First-principles data

bixbyite diindium trioxide [Ia-3], B_O, q = +5, B displaced from the lattice site on relaxation, similar to a vacancy–interstitial complex; HSE06; interatomic distance between B and the 4th nearest of the indium atoms neighboring it or its starting position: 4.83 Å; B–In stretching force constant for the 4th nearest In among the neighbors of B and of its initial site: 0.2 eV/Å²
IGZO (ZnInGaO4) [R3m], B_i, modeled as ordered, charge state q = +3; r2SCAN; shortest B–In interatomic distance: 2.52 Å; bond-stretching force constant k between B and its nearest In neighbor: 5.8 eV/Å²